Q: What does r2SCAN give for PdPtFeTa (I-4m2) (+2% biaxial strain in the (001) plane, other dimensions held)?
A: The total magnetic moment per atom is 0.54 μB/atom.

Task: estimate the rev-vdW-DF2+SOC result for FeMn2Ge (F-43m) (remark: doubtful).
Answer: total magnetic moment per atom 0.51 μB/atom